First-principles data

| compound | symmetry | functional | result |
|---|---|---|---|
| Li6Ir2Ge | R-3m | r2SCAN | field gradient Vzz (Ir) -18.4 ×10²¹ V/m²; field gradient's asymmetry (Ir) 0.00 |
| Cu5AuAl2 | Pbam | r2SCAN | field gradient Vzz (Au) -8.44 ×10²¹ V/m²; field gradient's asymmetry (Au) 0.83; quadrupole coupling size (Au) 112 MHz; highest NQR line (Au) 61.8 MHz |